optB88-vdW//rev-vdW-DF2 run on reaction MoO2(acac)2(g) + 6 SiH4(g) → Mo(s) + 10/3 CH3CCH(g) + 6 SiO(g) + 37/3 H2(g), acac: acetylacetonate (remark: this method missed its lab check, putting depositions too far uphill) finished: electronic reaction energy = 13.63 eV, reaction free energy with each gas at 1 bar (200 °C) = 2.86 eV, reaction free energy with each gas at 1 bar (300 °C) = 0.84 eV, reaction free energy with each gas at 1 bar (400 °C) = -1.18 eV
optB88-vdW//rev-vdW-DF2 run on reaction Ir(CH2CHCHCH2)Cp(g) + CH3OH(g) → Ir(s) + 9/2 C2H2(g) + CO(g) + 3 H2(g) (remark: this method missed its lab check, putting depositions too far uphill) finished: electronic reaction energy = 10.02 eV, reaction free energy with each gas at 1 bar (200 °C) = 4.34 eV, reaction free energy with each gas at 1 bar (300 °C) = 3.37 eV, reaction free energy with each gas at 1 bar (400 °C) = 2.38 eV
RPBE//rev-vdW-DF2 run on the reaction PtF6(g) + Al(CH3)3(g) → Pt(s) + AlF3(g) + 3 CH3F(g) (remark: this method missed its lab check, putting depositions too far uphill) finished: electronic reaction energy = -10.57 eV, reaction free energy with each gas at 1 bar (200 °C) = -11.57 eV, reaction free energy with each gas at 1 bar (300 °C) = -11.79 eV, reaction free energy with each gas at 1 bar (400 °C) = -12.01 eV
r2SCAN+rVV10//rev-vdW-DF2 run on the reaction Co(iPr-amd)2(g) + 12 Zn(C2H5)2(g) → Co(s) + 12 Zn(g) + 30 C2H4(g) + 4 HCN(g) + 15 H2(g), iPr-amd: N,N'-diisopropylacetamidinate (remark: this method missed its lab check, putting depositions too far uphill) finished: electronic reaction energy = 45.71 eV, reaction free energy with each gas at 1 bar (200 °C) = 10.52 eV, reaction free energy with each gas at 1 bar (300 °C) = 4.21 eV, reaction free energy with each gas at 1 bar (400 °C) = -2.08 eV